Crystal, Case, Theory, Remark, Nuclear quadrupole coupling constant C_Q of ¹⁷O [MHz]
non-crystalline Ga-Zn oxide of metal composition Ga:Zn = 1:1, "O atom (bonded to 1 Ga and 3 Zn; 3.11 Å from the defect) at an O vacancy (charge 0; the missing O was bonded to 1 Ga and 3 Zn; nearest metals Zn at 1.4 Å, Zn at 1.8 Å, Zn at 2.1 Å, Ga at 2.2 Å and Ga at 3.5 Å)", HSE06 on r²SCAN geometries, such values missed their lab check; a learned potential made the glass, -3.23